1. GeAs2O7 (P-1): r2SCAN shifted to the HSE06 gap onset of direct absorption at 1 per μm 5.47 eV, computed onset above band gap 0.72 eV, onset of direct absorption at 10 per μm 6.05 eV, direct absorption at 589 nm 0.00 per μm, efficiency of an ideal solar cell 0.5 μm thick by direct absorption 0.0 %
2. LiBi3O4Cl2 (Amm2, No. 38): r2SCAN shifted to the HSE06 gap + spin-orbit coupling onset of direct absorption at 1 per μm 3.73 eV, computed onset above band gap 0.56 eV, onset of direct absorption at 10 per μm 4.31 eV, direct absorption at 589 nm 0.00 per μm, efficiency of an ideal solar cell 0.5 μm thick by direct absorption 0.4 %
3. LuGaO3 (P6_3/mmc, No. 194): r2SCAN shifted to the HSE06 gap onset of direct absorption at 1 per μm 4.60 eV, computed onset above band gap 0.36 eV, onset of direct absorption at 10 per μm 5.94 eV, direct absorption at 589 nm 0.00 per μm, efficiency of an ideal solar cell 0.5 μm thick by direct absorption 0.0 %
4. Ba3OS2 (P-3m1, No. 164): r2SCAN+rVV10 shifted to the HSE06 gap onset of direct absorption at 1 per μm 3.20 eV, computed onset above band gap 0.13 eV, onset of direct absorption at 10 per μm 3.58 eV, direct absorption at 589 nm 0.00 per μm, efficiency of an ideal solar cell 0.5 μm thick by direct absorption 2.7 %
5. KLiNpCl5 (C2/c, No. 15): r2SCAN+rVV10 shifted to the HSE06 gap onset of direct absorption at 1 per μm 3.89 eV, computed onset above band gap 0.24 eV, onset of direct absorption at 10 per μm 5.23 eV, direct absorption at 589 nm 0.00 per μm, efficiency of an ideal solar cell 0.5 μm thick by direct absorption 0.2 %
6. Na2Co(PO4)F (P63/m): r2SCAN+U shifted to the HSE06 gap onset of direct absorption at 1 per μm 5.50 eV, computed onset above band gap 0.55 eV, onset of direct absorption at 10 per μm 6.02 eV, direct absorption at 589 nm 0.00 per μm, efficiency of an ideal solar cell 0.5 μm thick by direct absorption 0.0 %
7. FrCrF6 (C2/m, No. 12): r2SCAN+U shifted to the HSE06 gap onset of direct absorption at 1 per μm 2.93 eV, computed onset above band gap 0.02 eV, onset of direct absorption at 10 per μm 4.64 eV, direct absorption at 589 nm 0.00 per μm, efficiency of an ideal solar cell 0.5 μm thick by direct absorption 2.0 %
8. RbNaMgBr4 (P2_1/m, No. 11): r2SCAN+rVV10 shifted to the HSE06 gap onset of direct absorption at 1 per μm 5.33 eV, computed onset above band gap 0.10 eV, onset of direct absorption at 10 per μm 6.29 eV, direct absorption at 589 nm 0.00 per μm, efficiency of an ideal solar cell 0.5 μm thick by direct absorption 0.0 %
9. InGaF6 (P-31c, No. 163): r2SCAN shifted to the HSE06 gap onset of direct absorption at 1 per μm 7.15 eV, computed onset above band gap 0.27 eV, onset of direct absorption at 10 per μm 7.69 eV, direct absorption at 589 nm 0.00 per μm, efficiency of an ideal solar cell 0.5 μm thick by direct absorption 0.0 %
10. K2CuP2O7 (P-42_1m, No. 113): r2SCAN shifted to the HSE06 gap onset of direct absorption at 1 per μm 3.96 eV, computed onset above band gap 0.01 eV, onset of direct absorption at 10 per μm 3.97 eV, direct absorption at 589 nm 0.00 per μm, efficiency of an ideal solar cell 0.5 μm thick by direct absorption 0.0 %
11. Rb3Mg2PaSe6 (C2/m): r2SCAN+rVV10 shifted to the HSE06 gap onset of direct absorption at 1 per μm 3.11 eV, computed onset above band gap 0.26 eV, onset of direct absorption at 10 per μm 3.29 eV, direct absorption at 589 nm 0.00 per μm, efficiency of an ideal solar cell 0.5 μm thick by direct absorption 3.4 %
12. Gd2W2O9 (P-1): r2SCAN shifted to the HSE06 gap onset of direct absorption at 1 per μm 4.69 eV, computed onset above band gap 0.20 eV, onset of direct absorption at 10 per μm 5.13 eV, direct absorption at 589 nm 0.00 per μm, efficiency of an ideal solar cell 0.5 μm thick by direct absorption 0.0 %